Simulation summary

Compound, Space group, Theory, Result
L-antimony(III) oxide fluoride, -, r²SCAN, volumetric mass density 5.13 g/cm^3; decomposition energy ΔEd (compound minus competing phases) -8 meV per atom; cohesive energy per atom 4.00 eV/atom
KCaPd2H6, "Fm-3m, #225", GGA-PBEsol, net magnetization 0.00 Bohr magnetons per atom